At the ωB97X-D3(BJ) level, gaseous AlH(OH)2⁺ (doublet, cation of: hydridodihydroxoaluminium) (remark: a structure keeps a stray imaginary mode) shows a ZPE correction of 0.802 eV and a highest harmonic frequency of 4011 cm^-1.

According to ωB97X-D3(BJ), gaseous AlMe2(iBu)⁺ (doublet, cation of: isobutyldimethylaluminium) has a ZPE correction of 5.232 eV.

According to ωB97X-D3(BJ), gaseous IrO2I⁺ (doublet, cation of: iododioxoiridium) has a ZPE correction of 0.189 eV.

At the ωB97X-D3(BJ) level, gaseous AlMe2(CH2tBu)⁺ (doublet, cation of: dimethyl(neopentyl)aluminium) shows a ZPE correction of 5.995 eV.